Computed values

Q: What does DFT-r2SCAN give for the 13 non-hydroxyl O atoms (those within 4 Å of the defect) at interstitial H (charge -1; as a hydroxyl; nearest metals Zn at 2.3 Å, Ga at 2.4 Å, Zn at 2.6 Å, Ga at 2.7 Å and Zn at 2.7 Å) in amorphous InGaZnO4 (remark: not checked against measurements; a learned potential made the glass; the structure isn't a minimum in HSE06; it may ionize in a larger cell; metals trap two of the electrons, and in HSE06 such forms are almost never as stable as charge +1; includes a lasting rearrangement of the glass; without the cell's charged background, about 0.2 eV higher per unit of positive charge)?
A: The site-averaged initial-state O 1s CLBE shift relative to the same sites without the defect is -0.06 eV.